First-principles data

According to PET-OMat-S (machine-learned potential), NaLiTlSb (space group R3m) has a lowest Γ-point phonon frequency excluding acoustic modes (imaginary reported as negative) of 74.20 cm^-1.
According to PET-OMAD-S (machine-learned potential), TiRuW2N4 (space group Amm2) has a lowest Γ-point phonon frequency excluding acoustic modes (imaginary reported as negative) of -46.40 cm^-1.
At the PBEsol level, Ga4P3Sb (space group Amm2) shows a lowest Γ-point phonon frequency excluding acoustic modes (imaginary reported as negative) of 44.28 cm^-1.
According to r2SCAN, Ge4Se3S (space group Cm) has a lowest Γ-point phonon frequency excluding acoustic modes (imaginary reported as negative) of 26.80 cm^-1.